DFT results

Fe4NiAl3 (Cmmm); LDA (remark: doubtful: the cell and its end members may not have kept one structure); Fe5Al3–Ni5Al3 mixing energy (Cmmm endmembers as reference) 112.0 meV/atom
Fe2Ni3Al3 (Amm2); r2SCAN (remark: doubtful: the cell and its end members may not have kept one structure); Fe5Al3–Ni5Al3 mixing energy (Cmmm endmembers as reference) -48.43 meV/atom
FeNi4Al3 (Cmmm); HISS (remark: not the ground state; doubtful: it includes the strain energy of another functional's geometry); Fe5Al3–Ni5Al3 mixing energy (Cmmm endmembers as reference) -150.9 meV/atom